Formula & System & Functional & Remark & Minimum log10 ratio of the uptake rate on W(110) to that on Si$_3$N$_4$ at 250 °C & Minimum log10 ratio of the uptake rate on W(110) to that on Si$_3$N$_4$ at 350 °C & Upper limit of log10 of the uptake rate on W(110) over that on Si$_3$N$_4$ at 250 °C & Upper limit of log10 of the uptake rate on W(110) over that on Si$_3$N$_4$ at 350 °C \\
\hline
clean W(110) vs. a-Si$_3$N$_4$, σ(NH$_2$) = 4.3 nm⁻², σ(NH) = 4.3 nm⁻² & initial uptake of HfCl4 after the inhibitor 1-hexyne (100 Pa; a layer with a one-molecule gap in each cell wherever it stays), gas-phase precursor at a pressure of 10 Pa & transition-state theory on rev-vdW-DF2//r2SCAN+rVV10 (no better than guessing on published processes) & this method missed its lab check on sticking probabilities; first steps on ideal surfaces, not a film's selectivity; one patch of a glass that a learned potential made; the limits are for a further step that takes 1 s or no time; the slab has a lower form; this approach missed its lab check on selectivity; uptake on Si3N4 may be too high; uptake on W(110) is rough & -17.9 & -17.8 & -16.1 & -14.2 \\